{"formula": "Hf3TeO8", "sg": "#14", "xc": "r²SCAN", "volume [Å³/atom]": 12}
{"formula": "CaPbCdF6", "sg": "P3m1", "xc": "an optimally tuned hybrid (PBE-based)", "tuned share of exact exchange at short range [%]": 37.3, "spread of the Wannier function that it's tuned on [Å²]": 1.46}
{"formula": "Ti5CN3", "sg": "#146", "xc": "GGA-PBEsol", "net moment [μB/atom]": 0.0}
{"formula": "Ba3AgS2 (010)", "sg": "#63", "xc": "r²SCAN+rVV10", "surface energy [J/m2]": 0.4}
{"formula": "CaMgCd2S4", "sg": "#7", "xc": "HSE", "calculated band gap [eV]": 3.3}
{"formula": "LaBi8Fe7(BO3)16", "sg": "#2", "xc": "r²SCAN+U", "bulk modulus [GPa]": 133}
{"formula": "LiGdCd10O8S4", "sg": "#1", "xc": "r²SCAN", "remark": "the magnetic order is undecided", "largest atomic moment [μB]": 6.82, "magnetisation [T]": 0.19, "lead of parallel spins over the best other order [meV per magnetic atom]": 0.0}
{"formula": "AgTaS3", "sg": "Cmcm", "xc": "r²SCAN", "bulk modulus [GPa]": 93}
{"formula": "Mo2C", "sg": "Pnnm", "case": "(210) surface", "xc": "r²SCAN", "work function [eV]": 4.6, "experiment": "Mo2C (phase not stated): work function = 4.74 eV"}
{"formula": "Ti9O2N8", "sg": "#12", "xc": "r²SCAN", "energy of formation [eV/atom]": -2.1}
{"formula": "Dy2O2S", "sg": "#194", "xc": "r²SCAN", "volume [Å³/atom]": 16}
{"formula": "SnGeClF3", "sg": "P213", "xc": "DD-r²SCANH with spin-orbit coupling", "excess of the least direct gap over the band gap by DD-r2SCANH [eV]": 0.00}